monoclinic Ta₃VN₄O₄ [Cm, no. 8], +3% uniaxial deformation along [010], cell otherwise fixed
functional: RPBE
energy relative to the unstrained cell: 11.65 meV/atom
uniaxial stress, positive in tension: 9.033 GPa

rhombohedral Sb₂Se₂Te [R-3m, no. 166], -1% (0001) biaxial strain
functional: PET-MAD-S 1.6+D3(BJ) (machine-learned potential)
energy relative to the unstrained cell: 1.314 meV/atom
mean in-plane stress, positive in tension: -0.755 GPa

Janus SnSSe [P3m1, no. 156], +1.5% (0001) biaxial strain
functional: LDA
energy relative to the unstrained cell: 3.921 meV/atom
mean in-plane stress, positive in tension: 1.853 GPa

monoclinic ZrO₂, biaxially strained by +3% in the (001) plane, cell otherwise fixed
functional: rigid-ion Morse (force field)
energy relative to the unstrained cell: 40.60 meV/atom
mean in-plane stress, positive in tension: 17.15 GPa

tetragonal Cs₂BrI [P4/mmm, no. 123], -1.5% (001) biaxial strain
functional: GGA-PBE
energy relative to the unstrained cell: 1.834 meV/atom
mean in-plane stress, positive in tension: -0.416 GPa

hexagonal BaTiO3 [P63/mmc], -2% uniaxial strain along [1-100]
functional: GGA-PBE
energy relative to the unstrained cell: 3.743 meV/atom
uniaxial stress, positive in tension: -4.476 GPa

trigonal TaMoS₂Se₂ [P3m1, no. 156], +1.5% (0001) biaxial strain
functional: PBE+D3(BJ)
energy relative to the unstrained cell: 5.901 meV/atom
mean in-plane stress, positive in tension: 3.417 GPa

AgO [P21/c], +1.6% biaxial strain in the (001) plane, other dimensions held
functional: WC
remark: doubtful
energy relative to the unstrained cell: 4.932 meV/atom
mean in-plane stress, positive in tension: 3.657 GPa

BaSrZr2O6 [Cmcm], -0.8% biaxial strain in the (001) plane
functional: rigid-ion Morse (force field)
energy relative to the unstrained cell: 2.076 meV/atom
mean in-plane stress, positive in tension: -2.878 GPa

cubic NdRh₃C [Pm-3m, no. 221], biaxially strained by +1.5% in the (001) plane, cell otherwise fixed
functional: PET-OMat-S (machine-learned potential)
energy relative to the unstrained cell: 8.198 meV/atom
mean in-plane stress, positive in tension: 5.456 GPa

InGaAsSb [Pm], -4.5% biaxial strain in the (010) plane, other dimensions held
functional: GGA-PBEsol
energy relative to the unstrained cell: 50.61 meV/atom
mean in-plane stress, positive in tension: -6.862 GPa

orthorhombic RbKCu₂O₄ [Amm2, no. 38], -1.6% (001) biaxial strain
functional: GGA-PBEsol
energy relative to the unstrained cell: 3.191 meV/atom
mean in-plane stress, positive in tension: -1.602 GPa

monoclinic Sn₅Ge₃Si₂ [Cm, no. 8], -0.5% (001) biaxial strain
functional: GFN1-xTB (tight binding)
energy relative to the unstrained cell: 0.405 meV/atom
mean in-plane stress, positive in tension: -0.448 GPa

orthorhombic FeCoPt₂ [Cmmm, no. 65], +1.5% shear deformation between [001] and [010]
functional: EAM (force field)
energy relative to the unstrained cell: 0.837 meV/atom
shear stress: 1.393 GPa

Ga3AlSb4 [R3m], +2.25% shear strain between [0001] and [1-100]
functional: LDA
energy relative to the unstrained cell: 1.284 meV/atom
shear stress: 0.655 GPa

rhombohedral CdZnSe₂ [R3m, no. 160], +3% (0001) biaxial strain
functional: GGA-PBEsol
energy relative to the unstrained cell: 12.71 meV/atom
mean in-plane stress, positive in tension: 2.776 GPa

Si6Ge3CSn2 [P1], +1% biaxial strain in the (010) plane
functional: GGA-PBEsol
energy relative to the unstrained cell: 2.261 meV/atom
mean in-plane stress, positive in tension: 1.667 GPa

trigonal BaAlSiH [P3m1, no. 156], +1% (0001) biaxial strain
functional: GGA-PBE
energy relative to the unstrained cell: 1.703 meV/atom
mean in-plane stress, positive in tension: 1.327 GPa

Mo2ReS3Se3, sheet, -2% biaxial strain in its plane
functional: MACE-MPA-0 (machine-learned potential)
energy relative to the unstrained cell: 14.51 meV/atom
mean in-plane stress, positive in tension: -3.899 N/m

monoclinic MgZn₇O₈ [C2/m, no. 12], -0.5% (001) biaxial strain
functional: GGA-PBEsol
energy relative to the unstrained cell: 0.480 meV/atom
mean in-plane stress, positive in tension: -1.394 GPa

Pt₃TeSSe₄, 2D sheet, uniaxial strain of +1.6% parallel to the shortest primitive vector
functional: PET-OMat-S (machine-learned potential)
energy relative to the unstrained cell: 1.746 meV/atom
uniaxial stress, positive in tension: 0.880 N/m

monoclinic CsLuC₂O₆ [C2/c, no. 15], +1% uniaxial strain parallel to [100]
functional: GGA-PBEsol
energy relative to the unstrained cell: 0.079 meV/atom
uniaxial stress, positive in tension: 0.354 GPa

tetragonal Hf₃ZrO₈ [P-4m2, no. 115], +1% (110) biaxial strain
functional: PET-OMAD-S (machine-learned potential)
energy relative to the unstrained cell: 2.717 meV/atom
mean in-plane stress, positive in tension: 3.860 GPa

tetragonal InS [I4/mcm, no. 140], +2.25% uniaxial strain parallel to [110]
functional: r²SCAN
energy relative to the unstrained cell: 1.134 meV/atom
uniaxial stress, positive in tension: 0.662 GPa

monoclinic ZrTi₃O₈ [Cm, no. 8], +1.6% (100) biaxial strain
functional: rigid-ion Morse (force field)
energy relative to the unstrained cell: 5.069 meV/atom
mean in-plane stress, positive in tension: 3.886 GPa

orthorhombic RuNiGe₂ [Pmc2₁, no. 26], +1.2% (001) biaxial strain
functional: PET-OMat-S (machine-learned potential)
energy relative to the unstrained cell: 2.678 meV/atom
mean in-plane stress, positive in tension: 2.490 GPa

orthorhombic HInO₂ [Pmn2₁, no. 31], biaxially strained by -3.6% in the (001) plane, cell otherwise fixed
functional: PET-OMat-S (machine-learned potential)
energy relative to the unstrained cell: 24.95 meV/atom
mean in-plane stress, positive in tension: -11.62 GPa

MgHfTiO5 [Amm2], -3% biaxial strain in the (100) plane, other dimensions held
functional: SevenNet-0 (machine-learned potential)
energy relative to the unstrained cell: 29.45 meV/atom
mean in-plane stress, positive in tension: -13.42 GPa

Al2AsSb [R3m], -2% uniaxial strain along [11-20]
functional: optB88-vdW
energy relative to the unstrained cell: 3.135 meV/atom
uniaxial stress, positive in tension: -1.891 GPa

trigonal ZrHf₂SSe₅ [P3m1, no. 156], +1% uniaxial deformation along [0001], cell otherwise fixed
functional: rVV10
energy relative to the unstrained cell: 0.327 meV/atom
uniaxial stress, positive in tension: 0.398 GPa

monoclinic Ga₄AlAs₃Sb₂ [Cm, no. 8], biaxially strained by +1.6% in the (001) plane, cell otherwise fixed
functional: SevenNet-l3i5 (machine-learned potential)
energy relative to the unstrained cell: 4.699 meV/atom
mean in-plane stress, positive in tension: 1.732 GPa

rhombohedral PdNi₆ [R-3, no. 148], +1.5% shear deformation between [1-100] and [0001]
functional: MEAM (force field)
energy relative to the unstrained cell: 0.562 meV/atom
shear stress: 1.042 GPa